Computed values

At the PBE0-D3(BJ)/SMD//B3LYP-D4 level, the aqueous cleavage of the Si-Cl bond of Si(SiH3)3-Cl (a cluster model of silicon after a halogen's etch) by HO2⁻ (keeping its O-O bond) (3 additional explicit H₂O, etchant at 1 mol L⁻¹, alternative pathway (associative) rather than the lowest found) (remark: this method missed its lab check; rough, as a constrained structure stands in for a saddle) shows a Gibbs free energy barrier at 25 °C (largest rise from the reactants or any preceding minimum) of 40.4 kJ mol⁻¹. According to DLPNO-CCSD(T)/CBS//B3LYP-D4 plus ωB97M-V/SMD solvation, the aqueous cleavage of the Si-C bond of Si(OH)3-CH2OH (a cluster model of a low-k film, as made or after a plasma) by water (extra explicit H2O: 3, medium: pure water, path: associative, not the lowest found) (remark: this method missed its lab check) has a Gibbs free energy barrier at 25 °C (largest rise from the reactants or any preceding minimum) of 176.5 kJ mol⁻¹. At the PBE0-D3(BJ)/SMD//B3LYP-D4 level, aqueous Sc-N scission with HCl as the etching species (Sc(OH)₂(H₂O)-NHSc(OH)₂(H₂O) cluster for ScN) (microsolvated by 3 additional H2O, c(preassociated etchant) = 1 mol/L, entering ligand first adds to the metal center) (remark: this method missed its lab check; the metal has fewer neighbors than in many solids, so may react far more easily than its film; the metal may hold too few waters; ωB97M-V's barriers on metals are below measured ones; forms with a further bridge, which can be much lower, were left out) shows a Gibbs free energy barrier at 25 °C (largest rise from the reactants or any preceding minimum) of 54.3 kJ mol⁻¹ and a log₁₀(k_TST/s⁻¹) per bond (25 °C, [preassociated etchant] = 1 M) of 3.3. At the ωB97M-V/C-PCM//B3LYP-D4 level, aqueous-phase acidic hydrolysis of the silicon–nitrogen bond by H₃O⁺ in silicon nitride modeled as the SiF₃-N(SiH₃)₂ cluster (3 additional explicit H₂O, etchant at 1 mol L⁻¹, alternative pathway (associative) rather than the lowest found) (remark: this method missed its lab check; ωB97M-V's Si-N barriers are far below those from measured etch rates) shows a Gibbs free energy barrier at 25 °C (largest rise from the reactants or any preceding minimum) of 84.4 kJ mol⁻¹.